r²SCAN gives NaLiAu2F8 in C2/m (remark: doubtful: the cell and its end members may not have kept one structure) an energy of mixing from LiAuF4 and NaAuF4 in the C2/m structure of 5.114 meV/atom.